{"compound": "CuC2N2S2", "system": "two-dimensional structure", "method": "PW91", "work function Φ [eV]": 5.55}
{"compound": "NiAs-type BaO", "space_group": "P63/mmc", "system": "+0.5% biaxial strain in the (0001) plane", "method": "DFT-r2SCAN", "min. optical phonon freq. at Γ (imag. as negative) [cm^-1]": 77.99, "average electronic part of the relative permittivity": 4.167, "orientationally averaged refractive index in the long-wavelength limit": 2.041, "double refraction (ne − no)": 0.042, "experimental value": "unstrained BaO (Fm-3m): refractive index = 1.98 (at 589 nm, made by fusion); unstrained BaO (rock-salt, Fm-3m): electronic permittivity = 3.8"}
{"compound": "GaAlN2", "space_group": "Pm", "system": "+1.5% biaxial strain in the (100) plane", "method": "GLLB-SC", "calculated Eg [eV]": 3.31}
{"compound": "Li3Cl2Br", "space_group": "P-6m2", "method": "DFT-PBE", "mass per unit volume [g/cm3]": 2.542, "average nearest-neighbor distance [angstrom]": 2.628, "unit cell dimension a [angstrom]": 3.676, "unit cell dimension c [angstrom]": 9.580, "average Li-site bond length (6 nearest neighbors) [angstrom]": 2.657}